alpha-Al2O3 (R-3c), Hf on Al's site next to La on Al's site, in its lowest form at each charge / DFT (r2SCAN) (remark: the supercell may bias an open shell's anisotropy; not checked against measurements) / slope of the defect formation energy versus biaxial strain in the (001) plane (tensile positive) for charge state 0 -998 meV/% / slope of defect formation energy vs. axial tensile strain, uniaxial stress in the [100] direction, q = 0 -352 meV/%